## ScTi<sub>2</sub>Ir<sub>9</sub> (space group #123)
TM results
remark: doubtful: it includes the strain energy of another functional's geometry
formation energy: -0.7 eV/atom

## Ti<sub>3</sub>Nb<sub>3</sub>GeSi<sub>2</sub>, (10-10)-oriented film, slab thickness of about 12 Å, indexed in the ordered cell, Si atoms nearest the surface replaced with Pb
v2-sregTM results
computed band gap: 0.0 eV

## TiTa2Nb6 (space group C2/m), neutral Ta vacancy, 36-atom cell
r²SCAN+SOC results
density of states within about 0.4 eV of the Fermi level: 1.326 states/eV per atom

## Au<sub>4</sub>C<sub>6</sub>Se<sub>3</sub>S<sub>3</sub> (space group #1)
PBEsol+D3(BJ) results
remark: doubtful: it includes the strain energy of another functional's geometry
formation energy: 0.3 eV/atom